Calculations on Ge2SeTe (Cm) (-1.5% biaxial strain in the (001) plane) with r2SCAN yield an E<sub>strain</sub> of 2.101 meV/atom and an avg. in-plane stress (+ = tension) of -0.838 GPa.
With PBEsol, we obtain for aluminium telluride (No. 109) (+3.6% uniaxial deformation along [110]) an E<sub>strain</sub> of 1.694 meV/atom and an applied uniaxial stress (σ > 0 for tension) of 0.525 GPa.
Calculations on Co<sub>4</sub>PdCu (No. 174) (-0.8% uniaxial deformation along [11-20]) with EAM (force field) yield an E<sub>strain</sub> of 0.332 meV/atom and an applied uniaxial stress (σ > 0 for tension) of -1.112 GPa.
Calculations on LaZnSi2 (P21/m) (+0.75% uniaxial strain along [100]) with PET-OMat-S (machine-learned potential) yield an E<sub>strain</sub> of 0.320 meV/atom and an applied uniaxial stress (σ > 0 for tension) of 0.766 GPa.
Calculations on TiIr (No. 123) (-2.4% uniaxial deformation along [001]) with PBEsol (remark: doubtful) yield an E<sub>strain</sub> of 6.801 meV/atom.
With MACE-MPA-0 (machine-learned potential), we obtain for Cu<sub>4</sub>Al (No. 166) (sheared by +3.6% between the [0001] and [11-20] axes) an E<sub>strain</sub> of 2.267 meV/atom and a tangential stress of 1.600 GPa.
With r2SCAN, we obtain for Sn2Ge3Se2Te3 (Imm2) (-1.5% uniaxial strain along [001]) an E<sub>strain</sub> of 0.571 meV/atom and an applied uniaxial stress (σ > 0 for tension) of -0.440 GPa.
With PET-OMat-S (machine-learned potential), we obtain for CaTiIrAl (No. 129) (-1.5% equibiaxial strain in (110)) an E<sub>strain</sub> of 3.756 meV/atom and an avg. in-plane stress (+ = tension) of -2.294 GPa.
With r2SCAN, we obtain for Ba<sub>2</sub>Cu<sub>2</sub>AsSbF<sub>2</sub> (No. 99) (+1.2% equibiaxial strain in (001)) (remark: doubtful) an E<sub>strain</sub> of 1.394 meV/atom.
Calculations on C6H10S2 (P21/c) (+1.5% biaxial strain in the (001) plane, other dimensions held) with PET-OMAD-S+D3(BJ) (machine-learned potential) yield an E<sub>strain</sub> of 0.265 meV/atom and an avg. in-plane stress (+ = tension) of 0.283 GPa.
Calculations on NiPd2Sn4 (Cm) (-1.5% biaxial strain in the (010) plane) with MACE-MPA-0 (machine-learned potential) yield an E<sub>strain</sub> of 3.211 meV/atom and an avg. in-plane stress (+ = tension) of -1.754 GPa.
Calculations on K₂CeAg₂S₄ (C2/m, #12) (under uniaxial strain of -4.5% in the [001] direction, other dimensions fixed) with PET-OMat-S+D3(BJ) (machine-learned potential) yield an E<sub>strain</sub> of 10.08 meV/atom and an applied uniaxial stress (σ > 0 for tension) of -3.193 GPa.
With PET-OMat-S (machine-learned potential), we obtain for Cu<sub>2</sub>SiSe<sub>3</sub> (No. 9) (+4.5% equibiaxial strain in (100)) an E<sub>strain</sub> of 32.95 meV/atom and an avg. in-plane stress (+ = tension) of 5.077 GPa.
Calculations on Ba<sub>3</sub>BiAs<sub>4</sub> (No. 71) (+2.25% uniaxial deformation along [001]) with rVV10 yield an E<sub>strain</sub> of 2.296 meV/atom and an applied uniaxial stress (σ > 0 for tension) of 0.957 GPa.
Calculations on Y<sub>2</sub>Pd<sub>3</sub>ZnSi<sub>4</sub> (No. 115) (-2% equibiaxial strain in (001)) with PBEsol (remark: doubtful) yield an E<sub>strain</sub> of 2.345 meV/atom.
With SevenNet-l3i5 (machine-learned potential), we obtain for Rh<sub>3</sub>Co (No. 221) (-1.5% uniaxial deformation along [110]) an E<sub>strain</sub> of 2.900 meV/atom and an applied uniaxial stress (σ > 0 for tension) of -4.787 GPa.